First-principles data

Crystal  Symmetry  System  Method  Remark  Residual resistivity ρ0 [μΩ·cm]  Concentration-normalised residual resistivity of the defects [μΩ cm per % of sites]
IrAl  Pm-3m  randomly placed Si atoms on Al sites, 2.8 per 100 lattice sites, or 6% of the Al sites, atoms at rest, averaged over directions  r2SCAN + Kubo-Greenwood on PBEsol geometries  over 15% unsure, as the sampled cells differ; the extrapolation to zero broadening is over 20% unsure; unreliable and perhaps mostly an artifact, as the method gives even the perfect crystal a sizable resistivity  6.0  2.1